Computed values

Formula	System	Method	Remark	Result
α-cristobalite SiO2(101) with a single-silanol density of 4.9 nm⁻²	band of the bend of OH bonded to Si (the higher in wavenumber of 2 such; one mode per cell) at the reacting site before the step O-Ru(C5H5)* + H2O + H2O → O-Ru(OH)* + CpH + H2O (earlier: RuCp2 binds at O-H and loses Cp as CpH), 1.6 nm² supercell	rev-vdW-DF2	not checked against measurements	per-cell infrared absorption intensity for light polarized normal to the surface 31 km/mol
interstitial O near the monoclinic HfO2(001)/amorphous SiO2 interface	6.3 Å into the monoclinic HfO2 from interface 1, bonded to 3 Hf + 1 O at charge +2, bonded to 3 Hf at charge -2	HSE06	one site in one model; a metastable level; this method missed its lab check	E(+1/0) − E_V, with E_V of amorphous SiO2 1.71 eV; trap level (+1/0) below E_C of a-SiO2 5.77 eV; trap energy above the monoclinic HfO2 valence band, 0/-1 transition 2.59 eV; energy of the monoclinic HfO2 CBM above the (0/-1) defect transition level 3.09 eV; E(0/-1) − E_V, with E_V of amorphous SiO2 3.15 eV; trap level (0/-1) below E_C of a-SiO2 4.32 eV